First-principles data

Q: What does PBEsol give for Cd2SSe [No. 6] (uniaxial ε_[100] = -1.5%, ε⊥ = 0)?
A: The me* is 0.08 m_0.

Q: What does SCAN give for KBiSn2O6 [P4/mmm]?
A: The me* is 0.38 m_0.

Task: estimate the r²SCAN+rVV10 result for Sc5Al3N8 [No. 166] (at 8 GPa).
Answer: me* 0.34 m_0

Q: What does WC give for Al4Sb3P [P-43m] (+1% uniaxial strain along [111])?
A: The me* is 0.20 m_0.